When the (010) surface of NiPtSiP2Se in Pca21 (slab: large) is calculated with the study of adsorption in HSE06+D4 (starting from r²SCAN+rVV10's structures), the adsorption energy of NH3 by HSE06+D4 is -1.62 eV.